Calculated properties

Task: estimate the r²SCAN+U result for V2O3 in Pna21.
Answer: shear modulus 68 GPa and Young's modulus 182 GPa
When V2O3 (α-Al2O3 type (trigonal), R-3c) is measured, the shear modulus is 81.2 GPa (single crystal, 298 K, Hill average, ultrasonic pulse).

Q: What does r2SCAN meta-GGA give for tetragonal MnNi2 in I4/mmm, no. 139?
A: The largest atomic moment is 3.53 μB, the magnetisation is 0.00 T, the size of the spin polarisation at Fermi level is 0.00 % and the lead of parallel spins over the best other order is -29 meV per magnetic atom.

Task: estimate the r2SCAN meta-GGA result for hexagonal La3TiBi5 in P6_3/mcm, no. 193.
Answer: energy of formation -0.9 eV/atom

Task: estimate the r²SCAN+rVV10 result for monoclinic KP3I4 in P2_1/c, no. 14.
Answer: density 3.75 g/cm³, energy above competing phases 45 meV/atom and cohesive energy 2.59 eV/atom

Q: What does r²SCAN+DMFT at 600 K with a fixed double counting give for Fe2MoAl in Fm-3m (double counting: fixed, bands: r2scan, kelvin: 600)?
A: The magnetic ions' share of the states at the poorer edge of the gap by DMFT, taken as 0 if there is no gap or a wide band sets it is 0.00 %.

Task: estimate the DFT (PBEsol) result for hexagonal HfNbMn4 in P6_3mc, no. 186 (remark: the magnetic order is undecided).
Answer: largest atomic moment 0.56 μB, magnetisation 0.20 T, size of the spin polarisation at Fermi level 5 % and lead of parallel spins over the best other order 0.0 meV per magnetic atom

Task: estimate the r²SCAN+DMFT at 600 K, paramagnetic result for Sr3Nb4O12 in Im-3.
Answer: mass enhancement by DMFT 1.14, electronic heat capacity coefficient γ by DMFT, per formula unit 11.4 mJ/(mol K²), largest instantaneous local moment along one axis by DMFT 1.40 μB, paramagnet's largest lasting local moment along one axis by DMFT 0.11 μB and paramagnet's gap by DMFT 0.0 eV

Q: What does an optimally tuned hybrid (PBE-based, with a spin-orbit correction) give for LuYMgSnO6 in R3?
A: The computed excess of the least direct gap over the band gap, by the optimally tuned hybrid is 0.12 eV.

Q: What does r²SCAN+rVV10 give for GeV2O7 in C2/c?
A: The energy of formation is -2.3 eV/atom.

Task: estimate the r2SCAN meta-GGA result for cubic Sc3AlO in Pm-3m, no. 221.
Answer: volume 17 Å³/atom

Q: What does r²SCAN+U+rVV10 give for cubic CsMn4NCl6 in F-43m, no. 216?
A: The shear modulus is 12 GPa and the Young's modulus is 32 GPa.

Task: estimate the r2SCAN meta-GGA result for hexagonal CoNb2N3 in P6_3/mcm, no. 193.
Answer: density 7.78 g/cm³, energy above competing phases 94 meV/atom, cohesive energy 6.18 eV/atom and states at Fermi level 0.32 per eV per atom

Task: estimate the r²SCAN+rVV10 result for FeScAlCrTe6 in Cm.
Answer: volume 30 Å³/atom

Q: What does r²SCAN+rVV10 give for ScSb3S6 in Pnma?
A: The volume is 24 Å³/atom.

Q: What does r2SCAN meta-GGA give for orthorhombic Mn2PtAl in Pmn2_1, no. 31?
A: The energy of formation is -0.6 eV/atom.

Task: estimate the r²SCAN+rVV10 result for triclinic ScNbOSe3 in P-1, no. 2.
Answer: volume 20 Å³/atom

Task: estimate the diffusion Monte Carlo on cohesion (with LDA's fixed nodes) result for cubic Mg2SiO4 in Fd-3m, no. 227.
Answer: cohesive energy by diffusion Monte Carlo 5.74 eV per atom

Q: What does r2SCAN meta-GGA give for monoclinic SmHoMn2Fe2Ge2C2 in Cm, no. 8?
A: The density is 7.96 g/cm³, the energy above competing phases is 58 meV/atom and the states at Fermi level is 0.36 per eV per atom.

Task: estimate the DFT (PBEsol) result for cubic FeNi in Fd-3m, no. 227.
Answer: shear modulus 86 GPa and Young's modulus 226 GPa

Q: What does HSE06 hybrid DFT give for triclinic LaMnF6 in P-1, no. 2?
A: The computed least direct gap is 4.23 eV and the density is 4.64 g/cm³.

Task: estimate the r2SCAN meta-GGA result for monoclinic CrRuO4 in P2_1/c, no. 14.
Answer: bulk modulus 227 GPa

Task: estimate the r²SCAN+rVV10 result for monoclinic Bi2SnTe6 in P2/c, no. 13 (without spin polarization).
Answer: density 6.85 g/cm³ and cohesive energy 2.78 eV/atom

Task: estimate the HSE06, as a correction to r²SCAN result for the orthorhombic Ta3N3SeS2 (001) surface in Pmmn, no. 59 (atoms: as cut, against: water).
Answer: ionisation energy by HSE06 6.99 eV and electron affinity by HSE06 5.57 eV

Q: What does r²SCAN+rVV10 give for triclinic AuSb2Xe2F12 in P-1, no. 2?
A: The net moment is 0.0 μB/atom.

Q: What does r2SCAN meta-GGA give for cubic CdPo in F-43m, no. 216?
A: The net moment is 0.0 μB/atom.

Q: What does HSE06 hybrid DFT give for rhombohedral ordered Mg0.5Zn0.5Se in R3m, no. 160?
A: The net moment is 0.0 μB/atom.

Q: What does the RPA on the spins' coupling (on r²SCAN+U's orbitals) give for triclinic Cu(C10H10N4)(NO3)2 in P-1, no. 2 (remark: too small to rank the orders)?
A: The lead of parallel spins by the RPA is 0.0 meV per magnetic atom.

Task: estimate the r²SCAN+rVV10 result for triclinic SnMoO3 in P-1, no. 2.
Answer: density 5.80 g/cm³, energy above competing phases 107 meV/atom, cohesive energy 5.38 eV/atom and states at Fermi level 0.01 per eV per atom

Task: estimate the PBEsol+DMFT at 600 K with a fixed double counting, paramagnetic result for monoclinic VCo3Pd2 in C2/m, no. 12 (double counting: fixed, bands: pbesol, kelvin: 600).
Answer: paramagnet's gap by DMFT 0.0 eV, mass enhancement by DMFT 2.12, electronic heat capacity coefficient γ by DMFT, per formula unit 59.9 mJ/(mol K²), paramagnet's largest lasting local moment along one axis by DMFT 0.84 μB and largest instantaneous local moment along one axis by DMFT 2.01 μB

Task: estimate the r²SCAN+rVV10 result for Cs2Ba3Bi4 in Pnma.
Answer: energy of formation -0.9 eV/atom

Task: estimate the r2SCAN meta-GGA result for cubic Fe2Al2Si3 in Im-3m, no. 229.
Answer: computed band gap 0.0 eV

Q: What does r2SCAN meta-GGA give for OsSbO4 in P21/m?
A: The largest atomic moment is 0.83 μB, the magnetisation is 0.00 T and the lead of parallel spins over the best other order is -137 meV per magnetic atom.